When adsorbed H atom on CH2CHCH2-precovered Ir(111), CH2CHCH2 precoverage 1.9 × 10¹⁴ cm⁻² (1.03 nm² cell) is calculated with rev-vdW-DF2, the minimum adsorbate–surface H–Ir distance is 1.60 Å.